DFT results

Compound, Symmetry, System, Method, Remark, Result, observed
Mg2SiO4, P-3m1, -, r2SCAN meta-GGA, -, calculated minimum direct energy gap 5.642 eV, "Mg2SiO4 (forsterite, olivine, Pnma): band gap = 8.8 eV (approximate)"
BiTlSe3, #160, -, r2SCANh, -, calculated minimum direct energy gap 1.254 eV, -
Ga3P2Sb, #119, "+2.4% biaxial strain parallel to (001), zero out-of-plane strain", PET-OMat-S (machine-learned potential), -, strain energy 11.31 meV atom⁻¹; avg. in-plane stress (+ = tension) 3.011 GPa, -
SrCu2O2, #141, -, HSE06 hybrid DFT, -, heat of formation -1.4 eV per atom, -
alpha-SeO2, -, -, MACE-MPA-0+D3(BJ) (machine-learned potential), -, heat of formation -0.9 eV per atom, "formation enthalpy = -230.1 kJ/mol, or -0.7949 eV/atom (298 K)"
CsRb2Ir3Te6, #8, -, MACE-MPA-0 (machine-learned potential), -, heat of formation -0.5 eV per atom, -
Pt10CuNi, #44, -, r2SCAN meta-GGA, doubtful, V/N 15 Å³/atom, -
Ca2PtCu3, R-3m, -, PET-OMat-S (machine-learned potential), -, V/N 18 Å³/atom, -